Computed values

## MgCu2GeSe4 [I-42m], neutral Cu-on-Mg antisite, 32-atom cell
DFT (r2SCAN) results
calculated widest gap in the density of states around E_F: 0.367 eV
calculated gap between the highest occupied and lowest unoccupied levels: 0.000 eV

## Li2SrSe2 [P-3m1], neutral Se vacancy, 30-atom cell
PBEsol0 results
remark: doubtful
calculated widest gap in the density of states around E_F: 2.062 eV

## ordered In0.5Ga0.25Al0.25N [P-42m, No. 111], lead atom occupying a gallium lattice site (PbGa), 1/4 substitution
DFT (PBEsol) results
calculated widest gap in the density of states around E_F: 0.817 eV
calculated gap between the highest occupied and lowest unoccupied levels: 0.000 eV

## CaLaCuSSe2 [Cmcm, No. 63]
DFT (r2SCAN) results
calculated widest gap in the density of states around E_F: 1.415 eV
calculated gap between the highest occupied and lowest unoccupied levels: 1.415 eV

## Mg3Cd3SSe5 [Cm, No. 8]
hybrid DFT (HSE06) results
calculated widest gap in the density of states around E_F: 2.511 eV
calculated gap between the highest occupied and lowest unoccupied levels: 2.511 eV

## Cd6S5Se [P1, No. 1], phosphorus atom occupying a sulfur lattice site (PS) (site 5 of 5), 1/10 substitution
DFT (LDA) results
calculated widest gap in the density of states around E_F: 0.658 eV
calculated gap between the highest occupied and lowest unoccupied levels: 0.000 eV

## chalcopyrite magnesium silicon phosphide, rhenium atom occupying a silicon lattice site (ReSi), 1/8 substitution
evGW0@r2SCAN results
remark: doubtful
calculated widest gap in the density of states around E_F: 0.761 eV
expt.: undoped MgSiP2 (chalcopyrite, I-42d): band gap = 2.03 eV

## Mg2SnZnO4 [Pm, No. 6], neutral antisite tin on the magnesium sublattice (SnMg) (site 1 of 2), calculated in a cell of 32 atoms
PBE0 results
calculated widest gap in the density of states around E_F: 2.323 eV
calculated gap between the highest occupied and lowest unoccupied levels: 2.323 eV